Calculated properties

[DFT-PBEsol] Al8NAs4Sb3 (space group P3m1), under 1.5 GPa: near-Fermi-level density of states (DOS, window half-width ≈ 0.4 eV) = 0.088 states/eV per atom
[DFT-PBEsol] Ni7AuIn4 (space group P2/m), [100]–[010] shear strain: +4.5%: near-Fermi-level density of states (DOS, window half-width ≈ 0.4 eV) = 0.700 states/eV per atom, strain energy per atom = 3.347 meV per atom, tangential stress = 1.620 GPa
[DFT-PBE] GaSb (space group Pmmn): near-Fermi-level density of states (DOS, window half-width ≈ 0.4 eV) = 0.420 states/eV per atom, maximum zone-centre phonon frequency ω_max of the modelled cell = 148.9 cm⁻¹
[DFT-PBE] LaPbAlNbO6 (space group P42/mmc): near-Fermi-level density of states (DOS, window half-width ≈ 0.4 eV) = 0.326 states/eV per atom, configurational energy (F-43m ordering taken as zero) = 8.832 meV per atom
[r²SCAN+D4] Ga2InB3N6 (space group P3m1): near-Fermi-level density of states (DOS, window half-width ≈ 0.4 eV) = 0.208 states/eV per atom
[DFT-PBE] Te2MoS9 (space group Cmmm): near-Fermi-level density of states (DOS, window half-width ≈ 0.4 eV) = 0.620 states/eV per atom
[DFT-PBE] In2Ga3AuBi6 (space group P3m1): near-Fermi-level density of states (DOS, window half-width ≈ 0.4 eV) = 0.302 states/eV per atom
[DFT-PBEsol] TiVO4 (space group P21/c): near-Fermi-level density of states (DOS, window half-width ≈ 0.4 eV) = 0.429 states/eV per atom, spin polarisation in the vicinity of the Fermi level = 86.20 %, max. atomic spin moment ms = 0.745 μ_B
[DFT-PBE] Ti6Ni7Ga16 (space group Fm-3m), under 3 GPa: near-Fermi-level density of states (DOS, window half-width ≈ 0.4 eV) = 0.427 states/eV per atom
[revTPSS] NbRu4MoC6 (space group P-6m2), +3% uniaxial strain along [0001]: near-Fermi-level density of states (DOS, window half-width ≈ 0.4 eV) = 0.533 states/eV per atom
[DFT-PBEsol] La2CoNi7Zn2 (space group P-6m2), biaxially strained by +1% in the (0001) plane: near-Fermi-level density of states (DOS, window half-width ≈ 0.4 eV) = 0.899 states/eV per atom, spin polarisation in the vicinity of the Fermi level = -28.47 %, max. atomic spin moment ms = 1.048 μ_B, strain energy per atom = 1.964 meV per atom, avg. in-plane stress (+ = tension) = 2.244 GPa
[DFT-PBE] W5N6 (space group P63/mcm), lattice parameters set to Nb5N6 values: near-Fermi-level density of states (DOS, window half-width ≈ 0.4 eV) = 0.467 states/eV per atom
[DFT-PBE] TaW2CN2 (space group P3m1), under 2 GPa: near-Fermi-level density of states (DOS, window half-width ≈ 0.4 eV) = 0.499 states/eV per atom
[DFT-r2SCAN] W2TiVO8 (space group Pmmm) (remark: doubtful): near-Fermi-level density of states (DOS, window half-width ≈ 0.4 eV) = 0.574 states/eV per atom
[DFT-PBEsol] LiLaVAs2 (space group Pmmm), spins ferromagnetic: near-Fermi-level density of states (DOS, window half-width ≈ 0.4 eV) = 0.622 states/eV per atom, spin polarisation in the vicinity of the Fermi level = 22.96 %, max. atomic spin moment ms = 1.839 μ_B
[DFT (LDA)] As2InB3N6 (space group P3m1), under 8 GPa: near-Fermi-level density of states (DOS, window half-width ≈ 0.4 eV) = 0.248 states/eV per atom
[DFT-r2SCAN] HfTi2Ta3N6 (space group Pmm2), uniaxially strained by -1.5% along [001]: near-Fermi-level density of states (DOS, window half-width ≈ 0.4 eV) = 0.385 states/eV per atom, strain energy per atom = 2.433 meV per atom, applied uniaxial stress (σ > 0 for tension) = -5.096 GPa
[DFT-r2SCAN] CaZrRh2In10 (space group Pmmm), uniaxially strained by -3.6% along [001]: near-Fermi-level density of states (DOS, window half-width ≈ 0.4 eV) = 0.361 states/eV per atom
[DFT-PBE] ordered Ta0.5Nb0.5N (space group Amm2), +1% [100] uniaxial strain, lateral dimensions fixed: near-Fermi-level density of states (DOS, window half-width ≈ 0.4 eV) = 0.182 states/eV per atom, strain energy per atom = 1.912 meV per atom, applied uniaxial stress (σ > 0 for tension) = 6.151 GPa
[PBE+D3(BJ)] AuInTe2 (space group P-6m2): near-Fermi-level density of states (DOS, window half-width ≈ 0.4 eV) = 0.484 states/eV per atom
[DFT-PBE] Sr5Sb3O12 (space group P-1), uniaxially strained by +0.8% along [010]: near-Fermi-level density of states (DOS, window half-width ≈ 0.4 eV) = 0.097 states/eV per atom, strain energy per atom = 0.348 meV per atom, applied uniaxial stress (σ > 0 for tension) = 1.052 GPa
[PBE+D4] klockmannite CuSe: near-Fermi-level density of states (DOS, window half-width ≈ 0.4 eV) = 0.336 states/eV per atom
[rVV10] GeBiGa3Te7 (space group P3m1): near-Fermi-level density of states (DOS, window half-width ≈ 0.4 eV) = 0.467 states/eV per atom
[DFT-PBEsol] HfZrMo4N6 (space group P312), +1% biaxial strain in the (0001) plane: near-Fermi-level density of states (DOS, window half-width ≈ 0.4 eV) = 0.319 states/eV per atom, strain energy per atom = 4.075 meV per atom, avg. in-plane stress (+ = tension) = 6.144 GPa